Simulation summary

formula & space group & case & method & remark & result \\
\hline
Ba$_{3}$Ca (11$\bar{2}$0) surface & #187 & 4.2 Å thick layer & WC & doubtful: a label or description may not fit the structure that was computed & near-Fermi-level density of states (DOS, window half-width ≈ 0.2 eV) 2.041 states/eV per atom \\
Ag$_{2}$In$_{2}$SSe$_{2}$Te & #5 & - & DFT (r2SCAN) & - & K$_{0}$ 48 GPa \\
IrMn$_{4}$Pt$_{3}$Sn$_{4}$ & #215 & - & TM & - & magnetic moment per atom 1.22 μ_B/atom \\
MoNbW$_{4}$ (010) surface & #38 & 7.9 Å thick layer & hybrid DFT (HSE06) & - & vacuum work function 3.97 eV \\